Simulation summary

crystal	case	method	magnitude of the imaginary frequency [cm-1]	Ni-Si distance (additional bond between the two reactants) [Å]	Ni-Si Mayer bond order (additional bond between the two reactants)	Ni-Cl distance (additional bond between the two reactants) [Å]	Ni-Cl Mayer bond order (additional bond between the two reactants)	total Hirshfeld charge on the first reactant's atoms [e]
TS for the homogeneous vapor-phase exchange of ligands that converts NiCl2 and SiH2Cl2 into NiHCl and SiHCl3	reaction path with spin multiplicity 3, step 2 of 2	ωB97X-D3(BJ)	206	2.74	0.17	2.50	0.29	-0.10